DFT results

* hexagonal molybdenum monocarbide (#187), vacancy-mediated Si diffusion, substitutional on the Mo site, paired with V_Mo: RPBE on r2SCAN geometries (remark: not checked against measurements; activation energies built on it missed their lab check) migration barrier (within the (001) plane) 2.77 eV, upper bound on the migration barrier (in all three dimensions) 3.30 eV, top of the highest hop in which the guest moves (above the lowest guest-vacancy pair) 0.63 eV
* diffusion of the O vacancy along the Σ13 (510)[001] symmetric tilt grain boundary in rock-salt MgO, defect charge state +2: DD-PBE0 (remark: the same calculation in r2SCAN missed its lab check; no finite-size charge correction) migration barrier (along [001]) 1.51 eV, migration barrier (along [1-50]) 2.35 eV, migration barrier in the easiest direction minus the bulk's -0.71 eV
* cubic titanium carbide (#225), vacancy-mediated Fe diffusion, substitutional on the Ti site, paired with V_Ti: DFT (r2SCAN) (remark: not checked against measurements; an upper bound; a lower path may be missing; activation energies built on it missed their lab check) migration barrier (in all three dimensions) 6.26 eV, top of the highest hop in which the guest moves (above the lowest guest-vacancy pair) 5.76 eV
* diffusion of the pair of substitutional Mn and a vacancy on Al sites along the Σ3 (112)[1-10] symmetric tilt grain boundary in CsCl-type IrAl: DFT-PBEsol (remark: not checked against measurements) migration barrier (along [1-10]) 2.45 eV, migration barrier (along [11-1]) 3.48 eV, migration barrier in the easiest direction minus the bulk's -0.67 eV, migration barrier in the easiest direction minus the bulk's, plus the segregation energy -0.24 eV
* cubic tantalum carbide (#225), Nb diffusing interstitially: RPBE on r2SCAN geometries (remark: not checked against measurements) migration barrier (in all three dimensions) 0.39 eV, solution energy at the highest saddle (against bulk Nb) 11.81 eV
* hexagonal AlCTa₂ (#194), vacancy-mediated Sc diffusion, starting from Sc_Al + V_Al, lowest-energy pair with Sc moved to the Ta site: PBEsol on r2SCAN geometries (remark: not checked against measurements; activation energies built on it missed their lab check) migration barrier (within the (001) plane) 0.98 eV, top of the highest hop in which the guest moves (above the lowest guest-vacancy pair) 0.98 eV
* hexagonal hafnium diboride (#191), Be diffusing interstitially: RPBE on r2SCAN geometries (remark: not checked against measurements) migration barrier (within the (001) plane) 1.61 eV, upper bound on the migration barrier (in all three dimensions) 1.76 eV, energy of the true interstitial above the lowest form, where it takes a host atom's site 0.47 eV, migration barrier as a true interstitial, never resting on a host atom's site 1.14 eV
* diffusion of the N self-interstitial along the Σ11 (113)[1-10] symmetric tilt grain boundary in rock-salt TiN: DFT-PBEsol (remark: not checked against measurements) migration barrier (along [1-10]) 0.85 eV, migration barrier (along [33-2]) 2.62 eV, migration barrier in the easiest direction minus the bulk's 0.09 eV, migration barrier in the easiest direction minus the bulk's, plus the segregation energy -4.69 eV